Simulation summary

compound	symmetry	system	functional	remark	most negative thermodynamically stable charge state [e]
monoclinic HfO2	P21/c	S on O's site next to Zr on Hf's site	HSE06 hybrid DFT	shallow levels aren't counted	-1